rev-vdW-DF2 gives the loss of one Cl atom from adsorbed BHCl2 to the Mo(110) surface, leaving BHCl* and Cl* (remark: not checked against measurements) a reaction energy E_rxn, non-interacting separate adsorbates of -0.95 eV. rev-vdW-DF2//r2SCAN+rVV10 gives the reaction Ru(tmm)(CO)3 → Ru(tmm)(CO)3* (between the inhibitors; Ru(tmm)(CO)3 = tricarbonyl(trimethylenemethane)ruthenium) at a full inhibitor layer of thiophene (bound by thiophene → C4H4S*; 2.5 per nm²), less one molecule per cell, on Ru (0001), bare (1.57 nm² periodic slab model) (remark: not checked against measurements) an E(adsorbed products) − E(separated reactants) of -1.43 eV.